Calculated properties

compound	symmetry	system	theory	remark	magnetic moment per atom [Bohr magnetons per atom]
η-Mn3N2	I4/mmm	-	PBEsol	not the ground state	1.30
rhombohedral F6NiRh(10-10)	R-3	d_slab = 4.3 Å	LDA	-	0.37
rhombohedral Al4CoIrRh2(10-10)	R-3m	d_slab = 3.6 Å	PBEsol	-	0.12
tetragonal Co5FeNi2(100)	I4/mmm	d_slab = 5.2 Å	r2SCAN	-	1.77
monoclinic NaNiO2(110)	P2_1/c	d_slab = 11.7 Å	HSEsol	-	0.25
tetragonal FeMn2Ni(100)	I-4m2	d_slab = 7.0 Å	r2SCAN	-	2.91
monoclinic CsSeTeTi	Cc	-	r2SCAN	-	0.25
EuZn2Si2	Fmmm	-	HSE06	-	1.40
cubic Eu2H6Ru(110)	Fm-3m	d_slab = 5.2 Å	HSE06	-	1.56
trigonal Cu5Ni(11-20)	P-3m1	d_slab = 3.8 Å	WC	-	0.09
tetragonal BaMnP2Rh(100)	I-4m2	d_slab = 7.8 Å	SOGGA	-	0.43
rhombohedral CrCsSe2(11-20)	R-3m	d_slab = 5.8 Å	r2SCAN+rVV10	-	0.75
hexagonal Ca3Ga3Ge2Mn(10-10)	P-62m	d_slab = 12.0 Å	r2SCAN	-	0.43
tetragonal Co2HfSc(110)	P4/mmm	d_slab = 6.6 Å	HISS	-	0.29
cubic Ba2HoO6Ta(110)	Fm-3m	d_slab = 5.9 Å	r2SCAN	-	0.40
orthorhombic Ca3CrN3(001)	Cmcm	d_slab = 12.5 Å	r2SCAN	doubtful	0.14
Pt4Ag	-	(101) film, about 10 Å thick ({531} on the underlying cubic axes), with Rh for the outermost Pt	HISS	doubtful	0.53
Mn2SnF6	P-31m	(11-20) surface, 5.5 Å film	r2SCAN+rVV10	-	1.11
tetragonal CoPt4(110)	I4/m	d_slab = 8.6 Å	r2SCAN	-	0.70
orthorhombic Fe4Ni5Pd(110)	Pmmm	d_slab = 6.1 Å	LDA	-	1.48
orthorhombic ClGdO3Se	Pnma	-	HSE06	-	1.17
trigonal HfMnSb2(10-10)	P-3m1	d_slab = 13.7 Å	BLYP	-	0.87
orthorhombic Nb2O8TiV	Imm2	-	r2SCAN	-	0.25
Pt4Ni3Ga	I4/mmm	(100) surface, 3.8 Å film	PBEsol	-	0.43
MnSb2O6	P-31m	(11-20) surface, 5.2 Å film	LDA+U	doubtful: the cell's symmetry or starting geometry may have kept it from a lower structure	0.33
orthorhombic Ga2MoO8Sb	Cmmm	-	HSE06	not the ground state	0.08
monoclinic Eu2In3Zn	Cm	-	PBEsol	-	2.32
orthorhombic Cr2GaSe8V2(110)	Imm2	d_slab = 10.1 Å	HSEsol	-	0.69
triclinic CsSSe2V	P-1	-	r2SCAN+rVV10	-	0.20
monoclinic KO3Ru	P2_1/c	-	HSE06	-	0.20
F8Ni2Pt	-	(001) slab, slab thickness of about 8 Å, indexed in the ordered cell, F atoms nearest the surface replaced with Cl	EV93	-	0.36
Mn2FeB2	P4/mbm	-	PBEsol	-	0.89